{"compound": "AlRu", "space_group": "Pm3̄m", "system": "freestanding 1.04-nm-thick (100)-oriented thin film, 7 atomic layers, both faces Al-terminated", "method": "r2SCAN", "N(E_F) [states/(eV atom)]": 0.386}
{"compound": "Ta", "space_group": "Im-3m", "system": "free-standing 0.65 nm diameter [100] nanowire, 6 atoms per repeat", "method": "r2SCAN", "N(E_F) [states/(eV atom)]": 1.31}
{"compound": "IrAl", "space_group": "Pm-3m", "system": "free-standing 1.84 nm diameter [110] nanowire, 84 atoms per repeat, as Al42Ir42", "method": "PBEsol on rescaled r2SCAN geometries", "N(E_F) [states/(eV atom)]": 0.337}